DFT results

compound	space group	theory	result
magnesium mercury telluride MgHgTe$_2$	P-4m2	r²SCAN+rVV10	mean atomic volume 34 Å³/atom
Mg$_4$Te$_3$S	Pmm2	derived from AMSET without the carriers' screening of phonons (r²SCAN's bands fitted to HSE06's, with spin-orbit coupling), and from the phonons' Boltzmann equation (r²SCAN+rVV10)	peak p-type ZT at 600 K with the lattice thermal conductivity scaled from 300 K 0.063
CuIn$_2$AsTe$_2$	Cc	hybrid DFT (HSE06)	calculated minimum direct band gap 0.69 eV; calculated electronic band gap E$_g$ with SOC included 0.52 eV; density 5.76 g/cm^3; signed distance to the hull of all other phases (positive above) 22 meV per atom
chalcopyrite cadmium tin phosphide	I-42d	DFT (r2SCAN)	percentage of the positive CTE contribution offset by negative-Grüneisen modes at 300 K (r2SCAN) 15 %; α$_V$/3 at 300 K (r2SCAN, full QHA) 5.6 ×10⁻⁶ K⁻¹; r2SCAN linear thermal expansion coefficient (LTEC) along the direction of maximum expansion at 300 K 6.2 ×10⁻⁶ K⁻¹; minimum eigenvalue of the thermal expansion tensor at T = 300 K calculated with r2SCAN 4.2 ×10⁻⁶ K⁻¹; lowest axial thermal expansivity at 300 K from DFT with the r2SCAN functional 4.2 ×10⁻⁶ K⁻¹
cadmium beryllium sulfide CdBeS$_2$	Pna2$_1$	hybrid DFT (HSE06)	calculated band gap 3.6 eV
Mn(SeO3)2	P21/c	r²SCAN+U	ΔE$_f$ -1.2 eV atom⁻¹
Ag$_4$TeSe$_5$	I4/m	DFT (r2SCAN)	ΔE$_f$ -0.1 eV atom⁻¹
alpha-lithium orthoborate	-	DFT (r2SCAN)	optical dielectric constant calculated with r2SCAN 2.54
strontium silver oxide Sr$_3$Ag$_2$O$_5$	I-4m2	hybrid DFT (HSE06)	mean atomic volume 17 Å³/atom
manganese vanadium oxide MnV$_2$O$_5$	Cmcm	r²SCAN+U	G-modulus 30 GPa; Young's modulus 83 GPa
Zr$_3$Co$_4$Ge$_2$Si$_2$	Immm	DFT (PBEsol)	ΔE$_f$ -0.8 eV atom⁻¹
calcium bismuth nitride Ca$_9$Bi$_3$N$_2$	P-3m1	DFT (r2SCAN)	net magnetic moment μ 0.0 μB per atom